DFT results

We ran r2SCAN+U+rVV10 on MoCsCl3 (Cmcm) and found that its energy of formation is -1.55 eV/atom.
We ran HSEsol on HgAgRbTe2 (P2/m) and found that its energy of formation is -0.54 eV/atom.
When Ra4SrO5 (R-3m) is calculated with hybrid DFT (HSE06), the calculated band gap is 3.25 eV.
We ran r2SCAN+U on MnSrO2 (Pmmn) and found that its net moment is 0.00 μB/atom.
We ran DFT (r2SCAN) on SrCdGe (P63/mmc) and found that its net moment is 0.00 μB/atom.
We ran HSEsol on ordered Ba0.5Ca0.5PSe3 (P21) and found that its energy of formation is -1.10 eV/atom.
When Bi3CuPr5 (P63/mcm) is calculated with DFT (r2SCAN), the volume is 30.1 Å³/atom.
When ordered Hf0.5Ti0.5O2 (I-4m2) is calculated with hybrid DFT (HSE06), the calculated band gap is 3.77 eV. As measured, Hf0.5Ti0.5O2 (orthorhombic, Pbcn) has an optical gap of 3.42 eV (film, as deposited, indirect allowed transition, XPS Hf:Ti 0.48:0.52, optical absorption).
When KSe (P-62m) is calculated with DFT (r2SCAN), the volume is 34.8 Å³/atom.
We ran DFT (r2SCAN) on Os2MgP2 (I4/mmm) and found that its energy of formation is -0.45 eV/atom.
When Cs3VS4 (I-43m) is calculated with DFT (PBE), the density is 3.22 g/cm³, the energy above competing phases is 67 meV/atom and the cohesive energy is 3.64 eV/atom.
When Ti2CsICl4 (C2/m) is calculated with r2SCAN+U+rVV10, the lead of parallel spins over the best other order is -74 meV per magnetic atom.